We ran DFT-r2SCAN on the N_Ge-As_Ge associate in diamond-cubic germanium (at the measured lattice, charge 0, C3v symmetry) and found that its mean N–Ge distance over 3 neighbors of the defect N atom in a 64-site cell with one k-point is 1.947 Å and its total spin magnetic moment is 0 μ_B.